Calculated properties

formula, space group, method, result
monoclinic Ga4Cr3, "C2/m, no. 12", r²SCAN, largest sphere-integrated spin magnetic moment 3.07 Bohr magnetons
monoclinic Hf5Sc, "Cm, no. 8", r²SCAN, N(E_F) with SOC 0.64 per eV per atom; cohesive energy including spin-orbit coupling 5.69 eV atom⁻¹